Computed values

Task: estimate the r2SCANh result for barium thallium chromium oxide (BaTl2Cr2O8) (R-3m).
Answer: computed widest gap near the Fermi level 3.329 eV and computed gap between filled and empty levels 3.329 eV

Task: estimate the HSE06 result for gallium aluminum nitride (Ga3AlN4) (I-42m).
Answer: computed widest gap near the Fermi level 3.648 eV and computed gap between filled and empty levels 3.648 eV
As measured, Al0.25Ga0.75N (alloy) has an optical gap of 4.2 eV (film, nanostructure, 10 K, approximate absorption edge, waveguide layer in GaN quantum dot heterostructure, photoluminescence excitation).

Q: What does BEEF-vdW give for a neutral S vacancy defect (VS) (site 1 of 3) in zirconium titanium sulfide (Zr2TiS6) (P-3m1) (36-site supercell)?
A: The computed widest gap near the Fermi level is 0.567 eV and the computed gap between filled and empty levels is 0.000 eV.

Q: What does DD-RSH-CAM give for potassium strontium zinc sulfide (K2SrZn2S4) (C2/m)?
A: The computed widest gap near the Fermi level is 4.343 eV and the computed gap between filled and empty levels is 4.343 eV.

Q: What does HSE06 give for a neutral Ga vacancy (next to 4 P) in In5Ga2P5As2 (Imm2) (28-atom cell)?
A: The computed widest gap near the Fermi level is 1.014 eV and the computed gap between filled and empty levels is 0.000 eV.

Task: estimate the B3LYP result for Re substituting for Ge in Ge2N2O (Cmc21) (25% Re).
Answer: computed widest gap near the Fermi level 1.812 eV, computed gap between filled and empty levels 1.812 eV, net spin moment of the cell 1 μB and largest spin moment on one atom 0.470 μB

Task: estimate the HSE06 result for LiNbO3-type LiTaO3.
Answer: computed widest gap near the Fermi level 5.410 eV and computed gap between filled and empty levels 5.410 eV
As measured, it has a band gap of 4.7 eV.

Task: estimate the PBEsol result for an Al dopant on a B site (AlB) in LiBC4N4 (P-43m) (1-in-4 replacement).
Answer: computed widest gap near the Fermi level 6.092 eV and computed gap between filled and empty levels 6.092 eV

Task: estimate the HSE06 result for FrRb2TaTe4 (I-42m).
Answer: computed widest gap near the Fermi level 2.075 eV and computed gap between filled and empty levels 2.075 eV

Task: estimate the M06-SX result for AgCu2PS4 (Pmn21).
Answer: computed widest gap near the Fermi level 2.736 eV and computed gap between filled and empty levels 2.736 eV

Task: estimate the HSE06 result for silver cadmium tin sulfide (Ag2CdSnS4) (Pm).
Answer: computed widest gap near the Fermi level 0.588 eV and computed gap between filled and empty levels 0.588 eV

Task: estimate the ωB97X result for a neutral Br vacancy (4-fold site) in RaSrBr4 (R-3m) (24-atom cell).
Answer: computed widest gap near the Fermi level 4.433 eV, computed gap between filled and empty levels 2.735 eV, net spin moment of the cell 1 μB and largest spin moment on one atom 0.023 μB

Task: estimate the DD-r2SCANH result for Se substituting for Cl (next to 6 Cs) in Cs3Ag2Cl3Br2 (Fmmm) (1 in 9) (remark: doubtful: the run may have ended in a false, metastable or unconverged electronic or spin state).
Answer: computed widest gap near the Fermi level 2.546 eV and computed gap between filled and empty levels 0.000 eV

Task: estimate the PBEsol result for Ga3AlSeTe5 (Cm).
Answer: computed widest gap near the Fermi level 0.424 eV and computed gap between filled and empty levels 0.424 eV

Q: What does HSE06+D3(BJ) give for P substituting for Se (next to 2 Hf and 1 Ti) in Hf3TiS5Se3 (Cm) (1 in 9)?
A: The computed widest gap near the Fermi level is 0.918 eV and the computed gap between filled and empty levels is 0.000 eV.

Task: estimate the LDA result for PtCl2Br2 (P-1).
Answer: computed widest gap near the Fermi level 0.272 eV and computed gap between filled and empty levels 0.272 eV

Q: What does vdW-DF-cx give for neutral Tl on the Na site (TlNa) in francium sodium thallium chloride (Fr2NaTlCl6) (Fm-3m) (40-site supercell)?
A: The computed widest gap near the Fermi level is 2.217 eV and the computed gap between filled and empty levels is 1.513 eV.

Task: estimate the PBEsol result for Mg3CdO4 (Cmmm).
Answer: computed widest gap near the Fermi level 2.306 eV and computed gap between filled and empty levels 2.306 eV

Q: What does SCAN+rVV10 give for neutral S on the Se site (SSe) in Y2SSeH2 (P-3m1) (54-site supercell)?
A: The computed widest gap near the Fermi level is 2.419 eV and the computed gap between filled and empty levels is 2.419 eV.

Q: What does GW (G0W0 from r2SCAN) give for WMo3Se7Te (Pm)?
A: The computed widest gap near the Fermi level is 1.254 eV and the computed gap between filled and empty levels is 1.254 eV.

Task: estimate the r²SCAN result for an As dopant on a C site (AsC) in a sheet of CoC4N2H4Cl2 (1-in-8 replacement) (remark: doubtful: the run may have ended in a false, metastable or unconverged electronic or spin state).
Answer: computed widest gap near the Fermi level 0.630 eV and computed gap between filled and empty levels 0.168 eV

Q: What does HSE12 give for a P dopant on an O site (PO) in cesium rhodium oxide (Cs4RhO4) (C2/m) (1-in-16 replacement)?
A: The computed widest gap near the Fermi level is 1.939 eV, the computed gap between filled and empty levels is 1.939 eV, the net spin moment of the cell is 9 μB and the largest spin moment on one atom is 1.749 μB.

Task: estimate the HSE06 result for Fe substituting for Ge (site 2 of 2) in SnGe3O8 (C2/m) (1 in 9).
Answer: computed widest gap near the Fermi level 1.944 eV, computed gap between filled and empty levels 1.944 eV, net spin moment of the cell 4 μB and largest spin moment on one atom 3.416 μB

Q: What does HSEsol give for an Os dopant on a Fe site (OsFe) in strontium ruthenium iron oxide (SrRuFeO6) (P312) (1-in-6 replacement)?
A: The computed widest gap near the Fermi level is 0.249 eV, the computed gap between filled and empty levels is 0.138 eV, the net spin moment of the cell is 22 μB and the largest spin moment on one atom is 2.759 μB.